compound  space group  functional  magnetization M [μ_B/atom]
alpha-MnSO<sub>4</sub>  -  r²SCAN+U  0.0
Mg<sub>2</sub>MnSbO<sub>6</sub>  P2<sub>1</sub>/m  r²SCAN+U  0.0